Computed values

| Formula | Symmetry | Functional | Remark | Result |
|---|---|---|---|---|
| rhombohedral Rb4SnP2 | R-3m | SevenNet-0 (machine-learned potential) | - | VRH shear modulus G 4.62 GPa; Young's modulus (Voigt–Reuss–Hill average) 12.32 GPa; C11 18.78 GPa; C12 7.36 GPa; C13 7.78 GPa; C33 28.94 GPa |
| corundum-type V2O3 | R-3c | r2SCAN+D3(BJ)-ATM | - | net spin moment 0.80 μ_B/atom |
| tetragonal Li5Cu | P4/mmm | HSE | - | ΔEf 0.01 eV/atom |
| CaLuNi2As2 | P-3m1 | MS1 | doubtful: it includes the strain energy of another functional's geometry | ΔEf -0.92 eV/atom |